Simulation summary

Q: What does rev-vdW-DF2 give for the reaction MoCp2Cl2* + O* → Mo(cyclo[CCHCHCHCH])CpCl2* + OH* on Mo(110) precovered with 9.1 O per nm² (cell cross-section 1.75 nm^2) (remark: this method missed its lab check on clean surfaces' barriers; the barrier may be far too high, as the path may not begin at the reactant's lowest pose; the clean surface's value is doubtful; the clean surface was searched harder than the layer; it binds differently on the clean surface; the clean surface's cell may differ in width)?
A: The energy of the transition state less that on the clean surface, both relative to the gas is 2.06 eV.

Q: What does RPBE//rev-vdW-DF2 give for the reaction Co(CO)* → Co* + CO* on Si-terminated CoSi2(111) precovered with 16.1 Si per nm² (1.12 nm² cell) (remark: the saddle has no imaginary mode on a rigid slab; the top lies below the separated reactants or products)?
A: The energy of the transition state less that on the clean surface, both relative to the gas is 0.96 eV.

Q: What does r2SCAN+rVV10//rev-vdW-DF2 give for the reaction Ti(C6H6)2* → Ti(cyclo[CCHCHCHCHCH])(C6H6)* + H* on Si-terminated C54-TiSi2(111) precovered with 7.7 CH3 per nm² (cell cross-section 1.82 nm^2) (remark: the same calculation in rev-vdW-DF2 missed its lab check on clean surfaces' barriers; the surface itself rearranges; the layer rearranges into a higher form than its reference, and a lower one may exist; the barrier may be too low, as DFT didn't follow the whole path; it binds differently on the clean surface)?
A: The energy of the transition state less that on the clean surface, both relative to the gas is 2.34 eV.

Task: estimate the RPBE//rev-vdW-DF2 result for the reaction AlCl3* → AlCl2* + Cl* on Al/Rh-terminated RhAl(110) precovered with 5.9 Cl per nm² (1.01 nm² cell) (remark: the saddle has no imaginary mode on a rigid slab; the layer rearranges into a higher form than its reference, and a lower one may exist).
Answer: energy of the transition state less that on the clean surface, both relative to the gas 1.90 eV

Task: estimate the RPBE//rev-vdW-DF2 result for the reaction Ru(acac)2(CO)2* → Ru(acac)(CO)2* + acac* on Al-terminated RuAl(100) precovered with 2.5 CH3 per nm² (1.61 nm² cell, acac: acetylacetonate) (remark: the clean surface was searched harder than the layer; it binds differently on the clean surface).
Answer: energy of the transition state less that on the clean surface, both relative to the gas 0.49 eV

Task: estimate the RPBE//rev-vdW-DF2 result for the reaction SiH2I2* → SiHI2* + H* on Si-terminated IrSi(011) (axes b < a < c) precovered with 8.9 Cl per nm² (1.57 nm² cell) (remark: only an estimate, as no saddle converged; it binds differently on the clean surface).
Answer: energy of the transition state less that on the clean surface, both relative to the gas 2.34 eV

Task: estimate the r2SCAN+rVV10//rev-vdW-DF2 result for the fragmentation of surface-bound Al(CH3)2Cl into Al(CH3)Cl and CH3 adsorbates on Al-terminated Al3Ta(110) after preadsorption of 5.7 × 10¹⁴ I atoms/cm² (cell cross-section 1.4 nm^2) (remark: the same calculation in rev-vdW-DF2 missed its lab check on clean surfaces' barriers; the surface itself rearranges; the saddle is mainly another motion than the bond's breaking; the clean surface's value is doubtful; it binds differently on the clean surface).
Answer: energy of the transition state less that on the clean surface, both relative to the gas 0.78 eV

Q: What does optB88-vdW//rev-vdW-DF2 give for the decomposition of Al(CH3)Cl2* to Al(CH3)Cl* + Cl* on the Al/Co termination of CoAl(110) in the presence of preadsorbed aluminum (13.2 atoms/nm²) (cell cross-section 0.91 nm^2) (remark: the same calculation in rev-vdW-DF2 missed its lab check on clean surfaces' barriers; the saddle has no imaginary mode on a rigid slab; the clean surface was searched harder than the layer; a reactant or product has no intact minimum; the clean surface's value is doubtful; further bonds break past the saddle)?
A: The energy of the transition state less that on the clean surface, both relative to the gas is -0.05 eV.

Task: estimate the optB88-vdW//rev-vdW-DF2 result for the reaction Ru(dmpd)2* → Ru(CH3C(CH2)CHC(CH2)CH2)(dmpd)* + H* on Ru(10-15) precovered with 11.8 H per nm² (1.69 nm² cell, dmpd: 2,4-dimethylpentadienyl) (remark: the same calculation in rev-vdW-DF2 missed its lab check on clean surfaces' barriers; it binds differently on the clean surface).
Answer: energy of the transition state less that on the clean surface, both relative to the gas 2.53 eV

Q: What does r2SCAN+rVV10//rev-vdW-DF2 give for the reaction H2* + O* → OH* + H* on Si-terminated Mo3Si(110) precovered with 14.8 O per nm² (cell cross-section 1.35 nm^2) (remark: the same calculation in rev-vdW-DF2 missed its lab check on clean surfaces' barriers; the layer has a lower arrangement that the search missed; the surface itself rearranges)?
A: The energy of the transition state less that on the clean surface, both relative to the gas is -0.51 eV.

Task: estimate the optB88-vdW//rev-vdW-DF2 result for the reaction Co(CO)4* → Co(CO)3* + CO* on Co/Si-terminated CoSi(100) precovered with 12.8 H per nm² (cell cross-section 1.17 nm^2) (remark: the same calculation in rev-vdW-DF2 missed its lab check on clean surfaces' barriers; the clean surface's value is doubtful; further bonds break past the saddle).
Answer: energy of the transition state less that on the clean surface, both relative to the gas 1.73 eV

Task: estimate the rev-vdW-DF2 result for the reaction Si2H6* → 2 SiH3* on Si-terminated PtSi(011) (axes b < a < c) precovered with 17.7 Pt per nm² (cell cross-section 1.58 nm^2) (remark: this method missed its lab check on clean surfaces' barriers; only an estimate, as no saddle converged; a reactant or product has no intact minimum; it binds differently on the clean surface).
Answer: energy of the transition state less that on the clean surface, both relative to the gas -0.46 eV

Q: What does optB88-vdW//rev-vdW-DF2 give for the reaction SiH3CH3* → CH3* + SiH3* on Si-terminated NbSi2(10-12) precovered with 7.8 CH3 per nm² (1.53 nm² cell) (remark: the same calculation in rev-vdW-DF2 missed its lab check on clean surfaces' barriers; the barrier may be far too high, as the path may not begin at the reactant's lowest pose; the surface itself rearranges; the layer rearranges into a higher form than its reference, and a lower one may exist; may include a further rebuilding of the surface; the clean surface was searched harder than the layer; only an estimate, as no saddle converged; it binds differently on the clean surface)?
A: The energy of the transition state less that on the clean surface, both relative to the gas is 0.85 eV.

Task: estimate the rev-vdW-DF2 result for the step Al(CH3CH(CH2)CH3)3* ⟶ Al(CH3CH(CH2)CH3)2* + CH3CH(CH2)CH3* over Al/Sc-terminated Al3Sc(111) bearing 5.4 × 10¹⁴ I atoms cm⁻² (cell cross-section 2.03 nm^2) (remark: this method missed its lab check on clean surfaces' barriers; the saddle has no imaginary mode on a rigid slab; it binds differently on the clean surface).
Answer: energy of the transition state less that on the clean surface, both relative to the gas 1.42 eV

Task: estimate the RPBE//rev-vdW-DF2 result for the reaction Ni(CH2CHCH2)2* → Ni(CH2CHCH2)(CH2CCH2)* + H* on Si-terminated NiSi2(111) precovered with 7.8 Cl per nm² (1.15 nm² cell) (remark: the surface itself rearranges; the layer rearranges into a higher form than its reference, and a lower one may exist; it binds differently on the clean surface).
Answer: energy of the transition state less that on the clean surface, both relative to the gas 4.11 eV

Task: estimate the r2SCAN+rVV10//rev-vdW-DF2 result for the reaction NiCp(NO)* → Ni(Cp)* + NO* on Ni-terminated δ-Ni2Si(100) (axes b < a < c) precovered with 5.7 CH3 per nm² (cell cross-section 1.05 nm^2) (remark: the same calculation in rev-vdW-DF2 missed its lab check on clean surfaces' barriers; the layer rearranges into a higher form than its reference, and a lower one may exist; DFT didn't follow the whole path; it binds differently on the clean surface).
Answer: energy of the transition state less that on the clean surface, both relative to the gas 1.65 eV